First-principles data

the gas-phase abstraction Ru(CH3)Cp(CO)2 + O → Ru(CH2)Cp(CO)2 + OH was studied in ωB97X-D3(BJ), where its transition-state entropy at 298 K and 1 bar (relative to the separated reactants, triplet path, step 1 of 2) equals -116.6 J/(mol K) and its zero-point contribution to the transition-state enthalpy (relative to the separated reactants, triplet path, step 1 of 2) equals -12.8 kJ/mol.
the gas-phase silylation Rh(hfac)(CO)2 + SiH2Cl2 → Rh(SiHCl2)(CO)2 + Hhfac (Hhfac: hexafluoroacetylacetone (enol), hfac: hexafluoroacetylacetonate) was studied in ωB97X-D3(BJ), where its transition-state entropy at 298 K and 1 bar (relative to the separated reactants, singlet path, step 2 of 2) equals -162.3 J/(mol K) and its zero-point contribution to the transition-state enthalpy (relative to the separated reactants, singlet path, step 2 of 2) equals -4.3 kJ/mol.